Simulation summary

tetragonal As1 Br1 Ni2 (space group P$\bar{4}$m2), uniaxial [100] strain of +3.6%, laterally clamped / PBEsol / mean distance to the nearest neighbour: 2.316 Å / shortest distance from Ni to its first shell of neighbours: 2.268 Å / longest distance from Ni to its first shell of neighbours: 2.443 Å
Nb1 S1 Se1, 2D sheet, uniaxially strained in-plane by -1.5%, normal to a shortest lattice vector / PBE / mean distance to the nearest neighbour: 2.515 Å / height between the outermost atoms: 3.243 Å / shortest distance from Nb to its first shell of neighbours: 2.467 Å / longest distance from Nb to its first shell of neighbours: 2.624 Å / transverse strain in the plane: 0.583 %
Ta2PdS6, sheet, +0.5% biaxial strain in its plane / PBEsol / mean distance to the nearest neighbour: 2.394 Å / height between the outermost atoms: 3.631 Å / shortest distance from S to its first shell of neighbours: 2.329 Å / longest distance from S to its first shell of neighbours: 2.590 Å
cubic V (space group Im$\bar{3}$m), ε$_{biax}$ = +1.5% in the (110) plane, all other strains zero / PBEsol / mean distance to the nearest neighbour: 2.575 Å / shortest distance from V to its first shell of neighbours: 2.575 Å / longest distance from V to its first shell of neighbours: 2.601 Å
orthorhombic Hf2 Nb1 O8 Zr1 (space group Pmm2), ε$_{biax}$ = +2% in the (001) plane, all other strains zero / PBEsol / mean distance to the nearest neighbour: 2.074 Å / shortest distance from O to its first shell of neighbours: 2.056 Å / longest distance from O to its first shell of neighbours: 2.620 Å
rhombohedral Cu3 In2 Rh3 (space group R$\bar{3}$m), constrained to the Rh$_3$Cu$_3$Al$_2$ lattice / PBE / mean distance to the nearest neighbour: 2.578 Å / mean distance from the In site to its 14 nearest neighbours: 2.781 Å
nickeline (NiAs) (space group P6$_3$/mmc), constrained to the MnAs lattice / PBEsol / mean distance to the nearest neighbour: 2.458 Å / mean distance from the Ni site to its 8 nearest neighbours: 2.512 Å
FePd (space group P63/mmc), +1.8% shear strain between [1-100] and [0001] / PBEsol / mean distance to the nearest neighbour: 2.621 Å / shortest distance from Pd to its first shell of neighbours: 2.618 Å / longest distance from Pd to its first shell of neighbours: 2.669 Å
rhombohedral Ag1 Sc1 Se2 (space group R3m), constrained to the ScAgS$_2$ lattice / PBEsol / mean distance to the nearest neighbour: 2.475 Å / mean distance from the Se site to its first shell of neighbours: 2.568 Å
rhombohedral C2 Nb1 Si1 (space group R3m), [1$\bar{1}$00]–[11$\bar{2}$0] shear strain: +2.25% / PBE / mean distance to the nearest neighbour: 1.962 Å / shortest distance from Si to its first shell of neighbours: 1.920 Å / longest distance from Si to its first shell of neighbours: 1.959 Å
ZrS2, sheet / PBEsol / mean distance to the nearest neighbour: 2.550 Å / height between the outermost atoms: 2.899 Å / lattice constant a: 3.633 Å / mean distance from the Zr site to its 6 nearest neighbours: 2.550 Å
monoclinic ordered MoSeTe$_{0.25}$S$_{0.75}$ (space group Cm), uniaxial [100] strain of +3%, laterally clamped / PBE+D3(BJ) / mean distance to the nearest neighbour: 2.491 Å / shortest distance from Se to its first shell of neighbours: 2.522 Å / longest distance from Se to its first shell of neighbours: 2.527 Å